Calculations on Ga2Al4O9 (C2/m) with r2SCAN yield a computed band gap of 4.3 eV.
With r2SCAN, we obtain for Mg2CaLi4Si2N6 (No. 12) an energy of formation of -1.0 eV/atom.
Calculations on Al2CdSiP4 (No. 82) with DD-r²SCANH with spin-orbit coupling yield a computed band gap of 2.2 eV.
With HSEsol, we obtain for Pm31CaN31S (No. 1) a volume of 16 Å³/atom.
Calculations on interstitial H in WMoS4 (P-6m2) with the study of a defect (r²SCAN+rVV10, against HSE06's band edges, with one trapped carrier's self-interaction removed) yield a defect's formation energy in mid-gap, under the growth that favours it of 2.06 eV.
Calculations on Cs3SbSe4 (No. 62) with DD-r²SCANH with spin-orbit coupling yield a computed band gap of 3.4 eV.
With r2SCAN, we obtain for IrBaSi3 (No. 107) a computed band gap of 0.0 eV.
With r2SCAN, we obtain for the (001) surface of ScNiCu2 (Pmmn) (no spin) a surface energy of 1.7 J/m2.
Calculations on Ir7Er3CaSi7 (No. 129) with r2SCAN yield a density of 11.47 g/cm³ and a states at Fermi level of 0.34 per eV per atom.
Calculations on MnMgCu9TlSb4S13 (No. 5) with HSE06 yield a computed band gap of 1.8 eV.
With r2SCAN, we obtain for Sn2AuPtLa(0 0 1) surface (No. 11) a work function of 4.4 eV.
With PBEsol, we obtain for BeCo3U2(10-12) surface (No. 194) (non-spin-polarized) a surface energy of 2.7 J/m2.